DFT results

r2SCAN+rVV10 gives Ba2Ir (space group P-3m1) a density of 6.10 g/cm³, a cohesive energy of 4.10 eV/atom and a states at Fermi level of 0.739 per eV per atom.

r2SCAN gives NaLi2Sb (space group Fm-3m) a density of 3.34 g/cm³, an energy above competing phases of -7 meV/atom and a cohesive energy of 2.39 eV/atom.